Formula	Space group	System	Method	Result
hexagonal Rh₃La₂Ge	P6₃/mmc, hexagonal	-	DFT (r2SCAN)	a-axis lattice constant 5.680 Å; lattice parameter c 8.167 Å; ρ 9.593 g/cm³; average nearest-neighbor distance 2.756 Å; minimum atomic pair distance r_min 2.616 Å
Al₂AuPtLa	-	(100) film, about 9 Å thick (on the ordered crystal's own axes)	DFT (PBEsol)	a-axis lattice constant 4.368 Å; cell parameter along the b axis 10.37 Å; average nearest-neighbor distance 2.633 Å; thickness between the outermost atoms 6.864 Å
VCo3	Pm-3m	Nb substituting for Co, 8.33% Nb	DFT (PBEsol)	a-axis lattice constant 3.529 Å; ⟨d⟩ from the doped site to its 12 NNs 2.576 Å; relative variation of the volume per atom 5.554 %
tetragonal SnHgCs₂Te₄	I-42m, tetragonal	In(Hg) center, 1 in 4	DFT (r2SCAN)	a-axis lattice constant 9.233 Å; lattice parameter c 7.589 Å; ⟨d⟩ from the doped site to its 4 NNs 2.854 Å; relative variation of the volume per atom -0.587 %